Pb2 Se1 Sn2 Te3 (I4/mmm, tetragonal) by rev-vdW-DF2 (remark: doubtful: it includes the strain energy of another functional's geometry) => energy of mixing from PbSnTe2 and PbSnSe2 in the P4/mmm structure 21.74 meV/atom
Pb1 Se1 Sn1 Te1 (P4/mmm, tetragonal) by rev-vdW-DF2 (remark: doubtful: it includes the strain energy of another functional's geometry) => energy of mixing from PbSnTe2 and PbSnSe2 in the P4/mmm structure 44.60 meV/atom